According to DFT-r2SCAN, the (11-21) LaPt2B surface (P6222, hexagonal) has a γ_surf of 1.33 J m⁻².
At the DFT-PBEsol level, the (111) ZrAuGa2 surface (P4/mmm, tetragonal) shows a γ_surf of 1.48 J m⁻².
At the DFT-r2SCAN level, the (011) surface of Ni3Ir2 (C2/m) shows a γ_surf of 2.60 J m⁻².
According to r2SCAN+rVV10, the (010) Zn3Se2S surface (Cc, monoclinic) has a γ_surf of 0.59 J m⁻².
According to DFT-r2SCAN, the (113) surface of ScCu6Si2 (P4/mmm) has a γ_surf of 1.51 J m⁻².
At the DFT-r2SCAN level, the (011) MnSc8Al7F48 surface (P-1, triclinic) shows a γ_surf of 0.74 J m⁻².
According to r2SCAN+rVV10, the (321) Tl2ZnSnTe4 surface (I-42m, tetragonal) has a γ_surf of 0.39 J m⁻².
According to r2SCAN+rVV10, the (001) Cd4Te2SeS surface (I-42m, tetragonal) has a γ_surf of 0.52 J m⁻².
At the r2SCAN+rVV10 level, the (0001) ZnIn2SnO6 surface (R3, rhombohedral) shows a γ_surf of 1.51 J m⁻².
According to r2SCAN+rVV10, the (10-11) Cu4HfTe4 surface (R3m, rhombohedral) has a γ_surf of 0.52 J m⁻².
At the r2SCAN+rVV10 level, the (10-1) surface of TlSbP2Se6 (P21) shows a γ_surf of 0.21 J m⁻².
At the r2SCAN+rVV10 level, the (010) surface of Zn2SnGeN4 (Pc) shows a γ_surf of 1.96 J m⁻².
According to DFT-r2SCAN, the (110) surface of PaTiTc2 (Fm-3m) has a γ_surf of 1.70 J m⁻².
According to DFT-r2SCAN, the (112) CaPtZn2 surface (Cmcm, orthorhombic) has a γ_surf of 0.92 J m⁻².
According to DFT-r2SCAN, the (110) surface of Co7Al (Fm-3m) has a γ_surf of 2.62 J m⁻².
At the DFT-r2SCAN level, the (10-1) Ba4CdSn11O16 surface (Pm, monoclinic) shows a γ_surf of 0.37 J m⁻².
According to DFT-r2SCAN, the (211) ordered GaSb0.75As0.25 surface (I-42m, tetragonal) has a γ_surf of 0.65 J m⁻².
According to r2SCAN+rVV10, the (100) rock-salt YSb surface (Fm-3m, cubic) has a γ_surf of 0.75 J m⁻².
At the DFT-r2SCAN level, the (11-20) CaNd5In3 surface (P-62m, hexagonal) shows a γ_surf of 1.02 J m⁻².
According to r2SCAN+rVV10, the (021) Sc3BO6 surface (Cmc21, orthorhombic) has a γ_surf of 1.29 J m⁻².
According to r2SCAN+rVV10, the (110) surface of Cu2GeTe2S (Cmc21) has a γ_surf of 0.43 J m⁻².
According to DFT-PBEsol, the (111) Ca2CuAg surface (Amm2, orthorhombic) has a γ_surf of 0.71 J m⁻².
At the DFT-r2SCAN level, the (111) RbPrTe4 surface (P4/nbm, tetragonal) shows a γ_surf of 0.35 J m⁻².
According to r2SCAN+rVV10, the (10-1) Ca3CuAg surface (P21/m, monoclinic) has a γ_surf of 0.73 J m⁻².
According to DFT-PBEsol, the (10-11) Ba2Pb(AsO4)2 surface (R-3m, rhombohedral) (remark: perhaps lowered by a distortion) has a γ_surf of 0.83 J m⁻².
At the DFT-PBEsol level, the (132) LaTi7Ta8C16 surface (P-1, triclinic) shows a γ_surf of 1.40 J m⁻².
At the r2SCAN+rVV10 level, the (100) surface of HgCdTe2 (P-4m2) shows a γ_surf of 0.31 J m⁻².
At the DFT-r2SCAN level, the (10-1) ReGe2 surface (C2/m, monoclinic) shows a γ_surf of 1.43 J m⁻².
At the r2SCAN+rVV10 level, the (001) surface of Ag8In7NbTe8Se8 (C2) shows a γ_surf of 0.52 J m⁻².
According to DFT-r2SCAN, the (001) Mg3Pd3Zn2 surface (Immm, orthorhombic) has a γ_surf of 1.22 J m⁻².
At the r2SCAN+rVV10 level, the (01-15) ZnInPSe surface (R3m, rhombohedral) (remark: may be polar) shows a γ_surf of 0.92 J m⁻².
According to r2SCAN+U, the (101) olivine-type LiMnAsO4 surface (remark: may be polar) has a γ_surf of 1.28 J m⁻².